{"compound": "ordered Ba₀.₂₅Ca₀.₇₅O", "space_group": "Cmmm, orthorhombic", "method": "mBJ", "theoretical lowest direct band-gap energy E_dir [eV]": 4.317}
{"compound": "BaHfTa2O8", "space_group": "P-3m1", "method": "vdW-DF-C09", "theoretical lowest direct band-gap energy E_dir [eV]": 4.580}